Computed values

[PBEsol] Al₄Ir₂Mn in R3̄m, no. 166: lowest Γ-point phonon frequency excluding acoustic modes (imaginary reported as negative) = 84.02 cm⁻¹
[PET-OMat-S (machine-learned potential)] SnNa₂I₄ in Cmmm, no. 65: lowest Γ-point phonon frequency excluding acoustic modes (imaginary reported as negative) = 34.00 cm⁻¹
[r2SCAN] V2CoNi3 in P4/mmm: lowest Γ-point phonon frequency excluding acoustic modes (imaginary reported as negative) = 110.9 cm⁻¹
[EAM (force field)] half-Heusler ZrPdPb in F-43m: lowest Γ-point phonon frequency excluding acoustic modes (imaginary reported as negative) = 114.1 cm⁻¹